At the r2SCAN on r2SCAN+rVV10 geometries level, a C atom (in a molecule with no bond to the surface; bonded to 3 H and C) of intact adsorbed MeCHO on amorphous SiO2 with 4.1 OH per nm² (coverage 0.69 per nm²) (remark: one small patch, and a learned potential made the glass; the surface is metastable, as it has a lower form; at best metastable, as a reacted form is lower) shows a Bader charge of C (ground state) of -0.02 e, a Bader charge of C (with the core hole, counting its charge) of -1.18 e and an adsorbate's gain of Bader electrons with the core hole (which overstates the charge transfer) of 0.07.
According to RPA@PBEsol//r2SCAN+rVV10, the reaction O(surface) + 2 HCl(g) → 2 Cl(surface) + H2O(g) on chlorine-modified α-Al2O3(0001) (5.1 O/nm² of the bare surface replaced, each by 2 Cl) (surface unit cell of 1.37 nm²) (remark: not checked against measurements; a rebuilt layer, which a real surface needn't reach) has a mean reaction energy (from zero up to this coverage) of -0.73 eV.
At the GGA-PBEsol level, wurtzite-type Al0.67Sc0.33N doped with calcium on 4.17% of the cation sites and oxygen on 4.17% of the anion sites (fully relaxed Al30Sc16Ca2N46O2 supercell, one special quasi-random structure) shows a longitudinal sound speed along c at open circuit of 8.24 km/s.
According to r2SCAN + Boltzmann transport with electron-phonon scattering, Mo1 Ni4 [I4/m, tetragonal] (remark: this method missed its lab check on Hall coefficients for a constant mean free path) has an ordinary weak-field Hall coefficient at 295 K (negative if electron-like) (field along a) of 1.83 ×10⁻¹⁰ m³/C, an ordinary weak-field Hall coefficient at 295 K (negative if electron-like) (field along c) of 0.895 ×10⁻¹⁰ m³/C, an ordinary weak-field Hall coefficient at 295 K (negative if electron-like) (averaged over directions) of 1.52 ×10⁻¹⁰ m³/C and a phonon-limited Hall mobility at 295 K (from the means over directions) of 4.6 cm²/(V s).
According to transition-state theory on rev-vdW-DF2//r2SCAN+rVV10, the reaction HfCl4 → HfCl3* + Cl* at a full inhibitor layer of benzotriazole (bound by benzotriazole → C6H5N3*; 2.0 per nm²) on clean W(110) surface (supercell area 1.48 nm², p_gas = 10 Pa) (remark: not checked against measurements; with estimated vibrations) has a Arrhenius activation energy of the reaction from the adsorbed state (250 °C) of 0.31 eV, a log10 of the rate constant of the reaction from the adsorbed state in s⁻¹ (250 °C) of 10.1, a log10 of the reverse rate constant in s⁻¹ (250 °C) of 5.0 and a log10 of the forward rate per site in s⁻¹, ignoring the reverse reaction (250 °C) of 4.1.
At the transition-state theory on rev-vdW-DF2//r2SCAN+rVV10 level, the reaction Ru(EtCp)2 → C14H17Ru* + H* (by C-H scission, on the surface's metal atoms; Ru(EtCp)2 = bis(ethylcyclopentadienyl)ruthenium) at a full inhibitor layer of 1,3-dimethylimidazol-2-ylidene (bound by IMe → C5H7N2* + ½ H2; 3.4 per nm²), less one molecule per cell, on bare TiN(100) (1.78 nm² cell, gas at 10 Pa) (remark: not checked against measurements; a higher saddle may lie on the way; an unconfirmed saddle; with estimated vibrations) shows a Arrhenius activation energy of the reaction from the adsorbed state (250 °C) of 1.71 eV, a log10 of the rate constant of the reaction from the adsorbed state in s⁻¹ (250 °C) of -3.0 and a log10 of the reaction probability per collision (250 °C) of -14.6.
At the GGA-PBEsol level, the Rh/TiN/Rh sandwich with fcc (111) metal and a 15-plane, N-terminated B1 TiN(111) interlayer (layers given from bottom to top, coincidence supercell of 9:7:9 surface cells, strain ≤ 1.2%, close-packed directions rotated by 19° then 19° from one crystal to the next, leads in twin orientation) (remark: the same calculation in r2SCAN missed its lab check; an idealized interface) shows a work of adhesion (between the TiN and the upper Rh) of 2.48 J/m².
According to HSE06 on r2SCAN+rVV10 geometries, wurtzite Al0.83Sc0.17N with Lu on 8.33% of the cation sites (stress-free, one quasi-random Al36Sc8Lu4N48 cell, uniform polarization reversal through the layered hexagonal structure) (remark: not checked against measurements) has a switching barrier of 138.8 meV per formula unit.
According to r²SCAN, technetium replacing gallium in InGaZnO4 (indium gallium zinc oxide) [P2/m, monoclinic] (ordered-cation model, N↑ − N↓ equivalent to 1 μB at q = +3 and 2 μB at q = +2) (remark: one charge would lose its carrier to a band; such values missed their lab check) has an effective phonon energy (charge +3, along the +3/+2 configuration coordinate) of 32 meV, a relaxation energy (charge +2, from the geometry of charge +3) of 0.79 eV, a Huang Rhys factor (charge +2, from the geometry of charge +3) of 19, an effective phonon energy (charge +2, along the +3/+2 configuration coordinate) of 34 meV and an emission width at 0 K (electron capture at charge +3) of 0.46 eV.
At the HSE06 on r2SCAN geometries level, an In atom (neighbours O at 2.09, 2.14, 2.14, 2.14, 2.27 and 2.59 Å; nearest metal In at 3.03 Å; 3.8 Å from the defect) at an O vacancy (charge +1; the missing O was bonded to 1 In, 1 Ga and 2 Zn; nearest metals Zn at 1.8 Å, Zn at 2.1 Å, In at 2.1 Å, Ga at 2.4 Å and Zn at 3.5 Å) in In-Ga-Zn oxide (amorphous, 1:1:2 metal atomic ratio) (remark: not checked against measurements; a learned potential made the glass; it may ionize in a larger cell; this method's Ga and In couplings were 30 to 70% too small in two measured radicals; the isotropic part lacks core polarization; this form is never the stable one in HSE06) shows an isotropic ¹¹⁵In hyperfine coupling of 89.0 MHz, a principal ¹¹⁵In hyperfine value (smallest in size) of 88.0 MHz, a principal ¹¹⁵In hyperfine value (middle in size) of 89.0 MHz and a principal ¹¹⁵In hyperfine value (largest in size) of 91.0 MHz.
According to a collision-limit estimate on PBE0-D3(BJ), the gas-phase reaction PtMe2(tmeda) → PtMe(tmeda) + Me (tmeda: tetramethylethylenediamine) (remark: not checked against measurements) has a log10 of an upper bound on the high-pressure rate constant in s⁻¹ (200 °C) of -14.2, a log10 of an upper bound on the high-pressure rate constant in s⁻¹ (300 °C) of -8.4 and a log10 of an upper bound on the high-pressure rate constant in s⁻¹ (400 °C) of -4.3.
At the optB88-vdW on rev-vdW-DF2 geometries level, an ordered monolayer of the thiol C2H6S (R-SH → RS* + ½ H2, R = ethyl) on bare Cu(100) surface (1-molecule cell, 3.94 molecules/nm²) (remark: not checked against measurements; without the metal adatoms that real thiolates bind) shows a reaction energy per molecule (from the uncoated surface and the gas, negative if favourable) of -1.56 eV.